Computed values

the gas-phase dissociation Rh(CO)2(NO)⁺ → Rh(CO)(NO)⁺ + CO was studied in ωB97M-V//ωB97X-D3(BJ) (remark: not checked against measurements; unsure, as CCSD(T) disagrees; the double hybrid and the other functionals disagree), where its dissociation energy D_0 equals 1.25 eV.
The model's 2 O atoms bonded to three Zn in the ZnO in a stack of amorphous Al₂O₃ on the (112̄0) surface of ZnO was studied in PBEsol on HSE06 geometries (remark: atoms' shifts narrowly missed their lab check; one small model of the interface), where its mean initial-state O 1s BE shift vs. the mean line inside the ZnO equals -0.85 eV, its minimum initial-state O 1s core-level shift relative to the mean line inside the ZnO equals -0.94 eV and its maximum O 1s BE shift in the initial-state approximation, referenced to the mean BE inside the ZnO equals -0.75 eV.
A hydroxyl's O at interstitial H (charge -1; with two electrons trapped on metals) in amorphous indium gallium zinc oxide with an atomic ratio of In:Ga:Zn = 4:1:1 was studied in HSE06 on r²SCAN geometries (remark: such values missed their lab check; a learned potential made the glass; some sites may ionize in a larger cell; some sites aren't minima in HSE06; some sites include a lasting rearrangement of the glass; most sites are probably less stable than at charge +1), where its mean abs(C_Q) of ¹⁷O over 16 sites equals 5.44 MHz, its min abs(C_Q) of ¹⁷O over 16 sites equals 2.78 MHz, its ¹⁷O NMR quadrupolar coupling magnitude abs(C_Q), highest of 16 sites equals 7.40 MHz, its 1σ dispersion in the magnitude of C_Q (e²qQ/h) for ¹⁷O over 16 sites equals 1.24 MHz, its size of the quadrupole coupling C_Q of ¹⁷O (mean over the 3 sites where it's bonded to 2 In) equals 5.48 MHz and its mean magnitude of the ¹⁷O quadrupolar coupling constant C_Q over the 3 sites coordinated by 2 In and 1 Zn equals 4.09 MHz.
Within PBEsol + Boltzmann transport with a constant mean free path, Y₃ReB₇ (yttrium rhenium boride) [Cmcm] (at the r2SCAN equilibrium geometry, lattice constants ordered a < c < b) (remark: the same calculation in r2SCAN missed its lab check; the mean Hall coefficient's sign depends on the scattering that is assumed) is found to have a 1/(e·abs(mean R_H)) at 295 K of 2.55 ×10²² cm⁻³ and a Hall mobility μ_H at 295 K per nanometer of mean free path of 0.669 cm²/Vs.
Within optB88-vdW//r²SCAN+rVV10, the reaction HfI4 → HfI3* + I* on clean molybdenum (110) surface (1.12 nm² supercell) (remark: not checked against measurements; the path is probably at a poor site) is found to have a reaction energy from the separated reactants to the adsorbed products, with the surface annealed of -4.69 eV.
the gas-phase dissociative electron attachment e⁻ + GaMe2(NHtBu) → GaMe2 + NHtBu⁻ was studied in ωB97M-V//ωB97X-D3(BJ) (remark: not checked against measurements), where its reaction threshold energy from thermochemistry at 0 K equals 2.96 eV.
the gas-phase dissociative electron attachment e⁻ + Ir(acac)(cod) → Ir(cod) + acac⁻ (acac: acetylacetonato, cod: 1,5-cyclooctadiene) was studied in ωB97M-V//ωB97X-D3(BJ) (remark: not checked against measurements), where its reaction threshold energy from thermochemistry at 0 K equals 2.43 eV.
Within transition-state theory on CCSD(T)//PBE0-D3(BJ), the gas-phase reaction AlH2(iPr) → AlH + C3H8 (remark: not checked against measurements) is found to have a log10 k_uni (s⁻¹) in the high-pressure limit at 200 °C of -13.3, a log10 k_uni (s⁻¹) in the high-pressure limit at 300 °C of -8.8 and a log10 k_uni (s⁻¹) in the high-pressure limit at 400 °C of -5.6.
A Bi atom occupying a Si lattice site in beta-trisilicon tetranitride [P6₃/m] (spin magnetic moments of 0 and 1 μB in charge states -1 and -2, respectively) was studied in DD-r²SCAN (remark: it has rearranged away from the named sites), where its (1−/2−) defect level above the top of the valence band equals 5.41 eV and its (1−/2−) defect level below the bottom of the conduction band equals 1.54 eV.
Within scalar-relativistic r²SCAN, a pair of neutral Kr atoms in vacuum (lowest state found, E_int/V_nn, with V_nn the nuclear repulsion energy) (remark: this method missed its lab check on noble gases' repulsion below 80 eV) is found to have a screening function φ(3.5 Å) of 6.28e-06 and a screening function φ(3.75 Å) of 6.78e-07.
Within a mean-field microkinetic model on r²SCAN+rVV10//rev-vdW-DF2 (worse than guessing on published processes), Rh(Me-amd)(CO)₂-based thermal ALD of rhodium on rhodium (111) with H₂O₂ as the second reactant (doses: 10 Pa for 2 s then 100 Pa for 10 s, with 5 s purges, Me-amd: N,N'-dimethylacetamidinate) (remark: this model missed its lab check; depends on steps whose barriers are unknown; the model has no sink for the precursor's carbon, so any that stays limits growth; the slab's lower magnetic state isn't used) is found to have an onset temperature of the ALD window in a scan from 50 to 400 °C of 225 °C.
Within PBEsol on r²SCAN+rVV10 geometries, an unsupported (010) nanosheet comprising 6 cationic layers of m-ZrO₂ (P21/c) (NH₃ adsorbed on both faces, 1 per 27 Å² on each) (remark: not checked against measurements; sensitive to the arrangement of H) is found to have an abs. face-to-face vacuum-level offset of 0.00 eV.
Within transition-state theory on HSE06-D3(BJ)//r²SCAN+rVV10, H2O adsorbed on a full inhibitor layer of 3-hexyne (bound by hexyne + H* → C6H11*; 2.8 per nm²) on Cu₂O(100) with a bridging OH density of 5.6 nm⁻², as a model of the native oxide on Cu (1.43 nm² supercell) (remark: r2SCAN+rVV10 missed its lab check on layers' densities and losses) is found to have an Arrhenius desorption activation energy of the intact molecule at 250 °C of 0.39 eV, a log10[k_des,mol (s⁻¹)] at 150 °C of 11.3, a log10[k_des,mol (s⁻¹)] at 250 °C of 12.2 and a log10[k_des,mol (s⁻¹)] at 350 °C of 12.8.
Within r²SCAN+rVV10//rev-vdW-DF2, the sublimation In2(C7H17N2O)2(Me)4(s) → In2(C7H17N2O)2(Me)4(g) (C7H17N2O has SMILES CN(C)CC([O-])CN(C)C) (molecular crystal, space group P-1, 1 formula unit per primitive cell, an ordered model of a disordered crystal) (remark: the same calculation in rev-vdW-DF2 missed its lab check on differences between like compounds) is found to have an E_sub (no ZPE or thermal corrections) of 150.0 kJ mol⁻¹ and a latent heat of sublimation at 298 K of 147.8 kJ mol⁻¹.
CF2 adsorbed on Ir(211) was studied in RPBE//rev-vdW-DF2 (remark: the same calculation in rev-vdW-DF2 missed its lab check), where its formation energy E_f with respect to gaseous HF, CH₄ and H₂ equals 1.96 eV.
An O atom (bonded to 3 In; 3.75 Å from the defect) at an O vacancy (charge 0; the missing O was bonded to 4 In; nearest metals In at 1.8 Å, In at 2.2 Å, In at 2.9 Å, In at 3.0 Å and In at 3.1 Å) in non-crystalline In₂O₃ was studied in LAK on r²SCAN geometries (remark: such values missed their lab check; a learned potential made the glass; it may ionize in a larger cell; includes a lasting rearrangement of the glass), where its oxygen-17 quadrupolar coupling C_Q equals 4.55 MHz.